First-principles data

[r2SCAN] Cu(Al) Σ11 (113)/[1-10] symmetric tilt grain boundary, fcc Cu host with Al at the boundary, most stable site, one solute atom per 0.85 nm²: shortest Al-Cu distance from the solute = 2.54 Å, Bader charge of the Al solute = 1.63 e, Voronoi volume of the Al solute = 12.4 Å³